We ran r²SCAN+U on the (001) surface of Cl6 Ni1 V2 [C2/m] and found that its ionization potential is 6.1 eV.
When the (0001) surface of ilmenite-type KSbO3 is calculated with r²SCAN+rVV10, the ionization potential is 4.2 eV.
We ran DFT (r2SCAN) on the (100) surface of Al2 O4 Pb1 [Ama2] and found that its ionization potential is 6.4 eV.
We ran DFT (r2SCAN) on the (101) surface of NaBaHgSb [P4/nmm] and found that its ionization potential is 3.1 eV.
We ran DFT (r2SCAN) on the (010) surface of Cl1 N1 Si1 [Pca2_1] and found that its ionization potential is 7.7 eV.
We ran r²SCAN+rVV10 on the (11-20) surface of Al2 C4 Mg1 N8 [R-3m] and found that its ionization potential is 6.0 eV.
When the (100) surface of Be2 O7 Y2 Zr1 [P-42_1m] is calculated with DFT (r2SCAN), the ionization potential is 6.6 eV.
We ran DFT (r2SCAN) on the (110) surface of Cr1 Cu2 Fe3 O8 [P222_1] and found that its ionization potential is 5.3 eV.
We ran DFT (r2SCAN) on the (110) surface of chalcopyrite MgSiAs2 [I-42d] and found that its ionization potential is 5.5 eV.
We ran DFT (r2SCAN) on the (011) surface of Ge1 O2 [Pnma] and found that its ionization potential is 8.8 eV.
We ran r²SCAN+rVV10 on the (100) surface of Cs1 Sb1 [P2_1/c] and found that its ionization potential is 2.2 eV.
We ran DFT (r2SCAN) on the (121) surface of LaMoO3 [Pnma] and found that its ionization potential is 3.4 eV.
When the (010) surface of Ca1 Cs2 Te2 [Ibam] is calculated with DFT (r2SCAN), the ionization potential is 3.9 eV.
When the (0001) surface of PoTeSe [P-3m1] is calculated with r²SCAN+rVV10, the ionization potential is 5.6 eV.
When the (010) surface of As2 Cs2 Si1 [Ibam] is calculated with DFT (r2SCAN), the ionization potential is 2.1 eV.
We ran DFT (r2SCAN) on the (101) surface of As1 O5 V1 [Pnma] and found that its ionization potential is 7.5 eV.
We ran r²SCAN+rVV10 on the (101) surface of SrTe [P4/nmm] and found that its ionization potential is 4.3 eV.
When the (010) surface of La1 N2 O1 Ta1 [Pna2_1] is calculated with DFT (r2SCAN), the ionization potential is 5.0 eV.
When the (100) surface of Ba4 Fe1 Nb1 O8 [P2_1/c] is calculated with r²SCAN+U, the ionization potential is 2.9 eV.
When the (100) surface of PNF2 [Cmc21] is calculated with r²SCAN+rVV10, the ionization potential is 7.8 eV.
We ran r²SCAN+U on the (10-1) surface of Cu1 Ni1 O2 [C2/m] and found that its ionization potential is 5.2 eV.
We ran r²SCAN+U on the (11-24) surface of B8 MnO and found that its ionization potential is 4.2 eV.
When the (110) surface of Na3Cd4SbS8 [P-43m] is calculated with r²SCAN+rVV10, the ionization potential is 5.4 eV.
We ran r²SCAN+rVV10 on the (0001) surface of Mn1 S2 [R-3m] and found that its ionization potential is 5.9 eV.